DFT results

B2Rh6Sn5(11-20) [P-62m, hexagonal], Sn-terminated, with 2 Sn beneath and, on the other side, Sn2B2-terminated, with 4 Rh beneath by DFT-r2SCAN => surface energy averaged over both terminations 1.20 J/m^2, mean surface stress (fxx + fyy)/2 (tension positive) 0.3 N/m
AgGaMg2S4 [I-42m, tetragonal], sulfur vacancy by r2SCAN with HSE06 band edges => unpaired electron number in the q = +2 state 0.00, unpaired electron number in the q = 0 state 0.00, unpaired electron number in the q = -1 state 1